AuBr(001) on top of NaF(100), fit 2 by r2SCAN+rVV10 -> ideal work of separation 0.171 J/m², minimum atom–atom distance between film and substrate 3.11 Å, interface dipole 0.268 eV
P63/mmc Mg(0001) on P63/mmc CaIn2P2(10-10), fit 2 by r2SCAN+rVV10 (remark: this method failed a lab check: work of separation) -> ideal work of separation 0.539 J/m²
Cu(100) on top of AgYTe<sub>2</sub>(001) by r2SCAN+rVV10 (remark: this method failed a lab check: work of separation) -> ideal work of separation 1.32 J/m²
P6/mmm SrAg5(0001) on P63/mmc GaSe(0001) by r2SCAN+rVV10 (remark: this method failed a lab check: work of separation) -> ideal work of separation 0.521 J/m²